DFT results

- monoclinic ZrTi5C6 (space group C2/m, monoclinic): r2SCAN C44 186 GPa, C55 185 GPa, C66 179 GPa, C15 -6.2 GPa, C25 4.2 GPa, C35 1.0 GPa
- rhombohedral Ti2AgAl3 (space group R-3m, rhombohedral): r2SCAN C11 225 GPa, C12 61.6 GPa, C13 64.8 GPa, C33 255 GPa, C44 78.6 GPa, C14 -5.6 GPa